compound; space group; system; method; remark; result
intermetallic Sc3Ni2Zn; P4/mmm, No. 123; (100) in-plane biaxial strain of +2.4%, no out-of-plane cell relaxation; PBEsol; -; "density of states within about 0.2 eV of the Fermi level 0.709 states/eV per atom; energy relative to the unstrained cell 13.05 meV/atom; mean in-plane stress, positive in tension 5.070 GPa"
zinc orthostannate (Zn2SnO4); I-42d, No. 122; -; PBEsol; -; highest zone-centre vibration of the computed cell 644.2 cm⁻¹
CsCl-type KH; Pm-3m; -1.2% biaxial strain in the (001) plane; PET-OMat-S+D3(BJ) (machine-learned potential); -; "energy relative to the unstrained cell 0.948 meV/atom; mean in-plane stress, positive in tension -0.710 GPa"
KAgZn3S2O2; Cm; -; r2SCAN+rVV10; -; volume 16.5 Å³/atom
RaBaSe2; R-3m; -; PET-MAD-S 1.6 (machine-learned potential); -; formation energy -2.32 eV/atom
intermetallic Hf4PtPd; P4/mmm, No. 123; +2.4% [001] uniaxial strain; HSE06; -; volume 19.6 Å³/atom
intermetallic CoCuAl; I4mm, No. 107; -3.6% [110] uniaxial strain; r2SCAN; -; "lattice constant a 2.776 Å; lattice constant c 8.906 Å; density 7.235 g/cm³; mean distance to the nearest neighbour 2.397 Å; shortest distance from Cu to its first shell of neighbours 2.454 Å; longest distance from Cu to its first shell of neighbours 2.944 Å"
intermetallic RuPt3; Pmmm, No. 47; keeping the RuIr3 lattice; r2SCAN; doubtful; mean Fermi velocity 3.762 10⁵ m/s
Ge2SSe3; Cm; -3.6% biaxial strain in the (001) plane, other dimensions held; GLLB-SC; -; calculated band gap 1.90 eV
strontium palladium platinum hydride Sr2PdPtH8; C2/m, No. 12; -; r2SCAN; -; "mean distance from Pt to its 4 nearest neighbours 1.637 Å; mean distance from Pd to its 4 nearest neighbours 1.631 Å"
AgInGeTe2S2; C2, No. 5; -; evGW0@r2SCAN; -; calculated band gap 1.75 eV
aluminum gallium oxide Al3GaO4; P1, No. 1; -; B3LYP; -; calculated band gap 3.99 eV
intermetallic Be4IrAl; F-43m, No. 216; -; CAM-B3LYP; -; calculated smallest direct gap 3.673 eV
NaGaSi; P63/mmc; -; LDA; -; formation energy -0.05 eV/atom
HfZrIn; P4/nmm; -3.6% biaxial strain in the (110) plane, other dimensions held; r2SCAN; without LO-TO splitting; highest zone-center phonon frequency 219 cm-1
MgCoO2; P4/mmm; -; LDA+SOC; not the ground state; net magnetic moment 0.54 μB/atom